Computed values

| Compound | Symmetry | observed | Method | Calculated energy band gap [eV] |
|---|---|---|---|---|
| K2CeTa5O15 | P4/mbm | K2CeTa5O15 (phase not stated): optical gap = 2.3 eV | r²SCAN+U | 1.26 |
| monoclinic CsLiMoF$_6$ | C2, no. 5 | - | HSE06 | 2.47 |